Simulation summary

With LC-ωPBE, we obtain for Ge_2O≡Ge dangling bond near the Ge(001)/Al2O3 interface (0.9 Å into the Ge from interface 1, the upper (001) face of Ge against Al2O3, total charge 0, reaction: Ge• + HCl → Ge-Cl + H) (remark: one path at one site in one model; not checked against measurements) a reaction energy referenced to isolated reactants, with the products fully separated of 1.16 eV.
With r2SCAN with HSE06 band edges, we obtain for a Re substitutional on Al in ordered In0.25Al0.75As (P-43m) (atomically ordered alloy) (remark: spin-orbit coupling matters here, and is left out; less sure for a partly filled d or f shell) a (+2/+1) level relative to the valence band maximum of 0.33 eV, a (+2/+1) level's depth below the conduction band minimum of 1.83 eV, a (+1/0) level relative to the valence band maximum of 0.81 eV, a (+1/0) level's depth below the conduction band minimum of 1.34 eV, a (0/-1) level relative to the valence band maximum of 1.81 eV and a (0/-1) level's depth below the conduction band minimum of 0.34 eV.
With HISS, we obtain for Pt on Ga's site in zinc-blende GaP (F-43m) (net spin 1 μB at charge -2 and 0 μB at charge -3) (remark: such values missed their lab check) a reorganisation energy λ for q = -2, starting at the q = -3 equilibrium geometry of 0.20 eV, a Huang–Rhys factor in charge state -2, starting from the geometry of charge state -3 of 11, an effective mode energy in charge state -2, one-dimensional -2/-3 configuration coordinate of 16 meV, a reorganisation energy λ for q = -3, starting at the q = -2 equilibrium geometry of 0.18 eV, a Huang–Rhys factor in charge state -3, starting from the geometry of charge state -2 of 11 and an effective mode energy in charge state -3, one-dimensional -2/-3 configuration coordinate of 15 meV.
Calculations on Pca2₁ HfO2 with Sr on 6.25% and Ta on 12.5% of the cation sites (zero external stress, random alloy modelled by one Hf26Ta4Sr2O64 SQS) with r²SCAN (remark: not checked against measurements) yield a mean high-frequency relative permittivity of 4.76.
With GGA-PBEsol, we obtain for diffusion of the pair of substitutional Ti and a vacancy on Al sites along the Σ3 (112)[1-10] symmetric tilt grain boundary in CsCl-type IrAl (remark: not checked against measurements) an energy change on moving the defect from bulk IrAl to the boundary (negative if energetically favourable) of 0.02 eV.
With r²SCAN, we obtain for vacancy-mediated migration of Si in RuAl (Pm-3m) (starting from an Si_Ru–V_Ru pair, whose minimum-energy arrangement puts Si on the Al sublattice) (remark: this method missed its lab check) an activation energy of diffusion at a fixed vacancy concentration of 1.06 eV.
Calculations on one impact of a neutral 50 eV Ar atom on Mo(110) with 0.5 ML O in threefold hollows, (2×1) (normal incidence, aimed 0.1 Å from the highest atom (O), path passing 0.10 Å from O 1.1 Å above the top and 1.65 Å from Mo at the top, slab at 0 K) with PBEsol on r2SCAN geometries (remark: not checked against measurements; one trajectory, not a mean) yield a ΔE from the pre-impact slab and free projectile to the relaxed slab and everything that left it, at rest of 3.91 eV.
With transition-state theory with Eckart tunneling on PW6B95-D3(BJ)//ωB97X-D3(BJ), we obtain for the gas-phase protolysis ScCp2Cl + HI → ScCpClI + CpH (remark: the same calculation in ωB97M-V missed its lab check on rates) a log10 k at 100 °C (high-pressure limit, k in cm³ molecule⁻¹ s⁻¹) of -15.0, a log10 k at 200 °C (high-pressure limit, k in cm³ molecule⁻¹ s⁻¹) of -14.8, a log10 k at 300 °C (high-pressure limit, k in cm³ molecule⁻¹ s⁻¹) of -14.7 and a log10 k at 400 °C (high-pressure limit, k in cm³ molecule⁻¹ s⁻¹) of -14.5.
With RPBE on r2SCAN+rVV10 geometries, we obtain for one Pb atom on free-standing pristine monolayer 1T-PtS2 (remark: not checked against measurements) an out-of-plane migration barrier through the layer from the landing site of 3.53 eV.
Calculations on an O atom (bonded to C, and to Si of the surface; one of 2 alike) of intact adsorbed Mo(CO)6 on beta-Si3N4 (0001) (clean surface) (coverage 0.67 × 10¹⁴ cm⁻²) with PBEsol ΔSCF on r2SCAN+rVV10 geometries (remark: its lab check passed, but had no case like this; the surface is metastable, as it has a lower form; at best metastable, as a reacted form is lower) yield an EB(O 1s) (adsorbate-free surface E_vac = 0, calibrated to one experimental line) of 538.12 eV.
With r²SCAN, we obtain for Cl incorporated on the Si sublattice where Si-terminated CoSi2(111) meets Ta-terminated WC-type TaN(0001) in a coincidence lattice (solute on the most open Si site, one per 0.86 nm², 7:12 cell match, 10.9° rotation, TaN strain -2.2% and -2.2%) (remark: not checked against measurements; an idealized interface, with no sites tried inside the TaN) an E_seg relative to a substitutional site in bulk CoSi2 (negative if bound) of -0.58 eV.
With GGA-PBEsol, we obtain for the band of the Ti-Cl stretch of Cl bonded to Ti (mixed with the symmetric Ru-Ti stretch of Ti bonded to Cl and three Ru; one mode per cell) at the reacting site after the step TiCl2* → TiCl* + Cl* (earlier: TiCl4 dissociates at its bond to Cl, then the fragment gives Cl to the face) on bare Ru(0001) (1.0 nm² cell) (remark: the product may have lower forms) a mean length of the bonds involved in the stretch of 2.230 Å.
With rev-vdW-DF2, we obtain for the band of the bend of CH bonded to two C, Ir and Pt (mixed with the C-C stretch of CH bonded to two C and Pt; wag of CH2 bonded to C and Ir; the 4th highest in wavenumber of 5 such; one mode per cell) at the reacting site after the step Pt(MeCp)Me3 → C9H15Pt* + H* (Pt(MeCp)Me3 dissociates at a C-H bond of the ring's methyl) on uncovered (111) face of iridium (in-plane cell area of 1.0 nm²) (remark: not checked against measurements; the product may have lower forms) a per-cell infrared absorption intensity for light polarized normal to the surface of 0.0 km/mol.
With r2SCAN molecular dynamics, we obtain for the recoil ejection of Al from the surface of initially adsorbate-free Al(111) slab with O added at an areal density of 14.5 nm⁻² (out-of-plane outward kick to Al, recoil energy 10.19 eV, surface bonds 9 Al-Al and 3 Al-O, 0.72 Å below the highest atom, 0.83 nm² cell, T 0 K, one MD run) a ΔE_pot at 53.35 fs of 6.23 eV, a ΔE_pot at 64.4 fs of 6.42 eV, a ΔE_pot at 81 fs of 7.08 eV and a ΔE_pot at 102 fs of 7.11 eV.
Calculations on one Ar atom on free-standing monolayer 1H-MoSe2 with one Se vacancy in the upper face with HSE06-D3(BJ) on r2SCAN+rVV10 geometries (remark: r2SCAN+rVV10 missed its lab check on the few such cases measured; bonds of the sheet break open; new bonds form within the sheet; partly strain, at r2SCAN+rVV10's lattice constant) yield an energy of the penetration transition state with respect to the free gas of 7.53 eV and an activation energy Ea for passing through the sheet, starting from the upper-side physisorption well of 7.72 eV.
With rev-vdW-DF2, we obtain for the reaction Cu(dmap)2* → Cu(CH3N(CH3)CH2C(CH3)O)(dmap)* + H* on Al/Cu-terminated θ-CuAl2(101) (dmap: 1-dimethylamino-2-propoxide) (remark: the barrier may be far too high, as the path may not begin at the reactant's lowest pose; it probably has a faster way to split) a C-H bond length in the transition state (breaking bond) of 1.82 Å, a ν‡ (magnitude of the imaginary frequency, fixed slab) of 264 cm-1, a Bader charge on the adsorbate in the transition state (net) of -1.76 e and a zero-point energy contribution to the forward activation barrier of -0.19 eV.
Calculations on an O atom (bonded to 2 In and 2 Ga at 1.91 to 2.38 Å) in a-In–Ga–Zn–O with cation ratio In:Ga:Zn = 1:2:1 (pristine structure from quench run 5) with r2SCAN with semicore states (remark: such values missed their lab check; a learned potential made the glass) yield a ¹⁷O quadrupole coupling constant (C_Q) of 3.94 MHz.
Calculations on the band of the wag of H bonded to Ge and Si (mixed with the torsion of GeH2 bonded to Ge; one mode per cell) at the reacting site after the step Ge2H6(g) → Ge2H5* + H* (at neighbouring atoms of two dimers in one row (bare Si and bare Ge)) on bare silicon (001) surface with a 2×1 reconstruction (in-plane cell area of 2.4 nm²) with GGA-PBEsol (remark: the product may have lower forms) yield a harmonic frequency of 718 cm-1.
With r²SCAN, we obtain for AlN:Ca,O (layered hexagonal, planarity enforced, Ca = 2.08% of cations, O = 2.08% of anions) (zero external stress, random alloy modelled by one Al47CaN47O SQS) (remark: not checked against measurements) an E − Ewz of 224.0 meV per formula unit.
Calculations on a Sc substitutional on Ti in TiSi2 (Fddd) (Δμi ≤ 0 and vacancy E_f ≥ 0 as the only bounds on the rich limits, no limits from other compounds) with optB86b-vdW on r2SCAN geometries (remark: not checked against measurements) yield a heat of solution of bulk scandium at the Ti-rich limit of 0.71 eV and a heat of solution of bulk scandium at the Si-rich limit of -0.94 eV.
Calculations on the etch step *Ni + *Cl → NiCl(g) (the Ni is an adatom, and takes Cl from the terrace) on (111) surface of nickel carrying 1.2 Cl per nm² on the terrace (surface area of 0.83 nm² per cell) with transition-state theory on rev-vdW-DF2//r2SCAN+rVV10 (remark: not checked against measurements; a higher saddle may lie on the way; the products lie above the transition state) yield a log10 of the rate constant for crossing the barrier (in s⁻¹) at 25 °C of 9.2, a log10 of the rate constant for crossing the barrier (in s⁻¹) at 250 °C of 10.6 and a log10 of the rate constant for crossing the barrier (in s⁻¹) at 600 °C of 11.4.
With harmonic transition-state theory on rev-vdW-DF2, we obtain for the surface step Co(CO)3(NO)(ads) → Co(CO)3(ads) + NO(ads) on Al/Co-terminated CoAl(110) with a preadsorbed CH3 coverage of 4.4 nm⁻² (in-plane cell area 0.91 nm²) (remark: this method missed its lab check on clean surfaces' barriers; the barrier may be too high, as the path starts above the reactants' lowest state; the saddle has no imaginary mode on a rigid slab; the layer rearranges into a higher form than its reference, and a lower one may exist; may be too fast, as any rise to the separated fragments isn't counted) a log10 of the reactive sticking coefficient at 300 °C, neglecting site blocking by the layer of 0.0.
With HSE06 on r2SCAN geometries, we obtain for an O atom (bonded to 1 In and 3 Zn; 2.95 Å from the defect) at interstitial H (charge +1; as a hydroxyl; nearest metals Zn at 2.2 Å, Zn at 2.5 Å, In at 2.6 Å, In at 2.6 Å and In at 2.8 Å) in amorphous indium-zinc oxide (1:2 In:Zn) (remark: such values missed their lab check; a learned potential made the glass) a ¹⁷O quadrupole coupling constant (C_Q) of 2.27 MHz.
Calculations on C3H4N2 binding to [Co(C3H4N2)2(H2O)4]²⁺ in water (giving [Co(C3H4N2)3(H2O)3]²⁺ + H2O) (ligand, in any protonation state: imidazole) with PBE0-D3(BJ)/SMD//B3LYP-D4 with 12 explicit outer waters (remark: the same calculation in ωB97M-V/SMD missed its lab check; the method's mean absolute error on like measurements is 3.3 log units) yield a log10 of the association constant at 25 °C of 3.5.